Task: estimate the DD-PBE0 on HSE06 geometries result for a Ga substitutional (GaC) in diamond (carbon) (charge +1, spin 1, about C3v symmetry, nucleus: C with 4 C at 1.51 to 1.56 Å, 1.51 Å from the atom with the most spin, mean of 6 alike) (remark: probably depends on the cell's size).
Answer: isotropic ¹³C hyperfine coupling a -3.12 MHz, axial ¹³C hyperfine coupling b (A∥ = a + 2b) 1.74 MHz and net spin on the atom (in its Voronoi cell) 0.024 electrons

Task: estimate the DD-PBE0 on HSE06 geometries result for Mo on Si's site in 4H-SiC [P63mc] (4H polytype, charge +1, spin 1/2, on the quasi-cubic site of Si, about Cs symmetry, nucleus: C with 4 Si at 1.88 to 1.89 Å, 4.84 Å from the atom with the most spin, mean of 2 alike).
Answer: isotropic ¹³C hyperfine coupling a 2.44 MHz, axial ¹³C hyperfine coupling b (A∥ = a + 2b) 0.51 MHz and net spin on the atom (in its Voronoi cell) 0.004 electrons